- CaF2 (Fm-3m), fluorite-type structure, in shear on (111) along [11-2], other stresses relaxed: r2SCAN d(Ca–F) of the most stretched bond at shear strain γ = 0% 2.353 angstrom, d(Ca–F) of the most stretched bond at shear strain γ = 1.4% 2.364 angstrom, d(Ca–F) of the most stretched bond at shear strain γ = 3.5% 2.381 angstrom, d(Ca–F) of the most stretched bond at shear strain γ = 7% 2.411 angstrom, d(Ca–F) of the most stretched bond at shear strain γ = 10.5% 2.445 angstrom, d(Ca–F) of the most stretched bond at shear strain γ = 14% 2.484 angstrom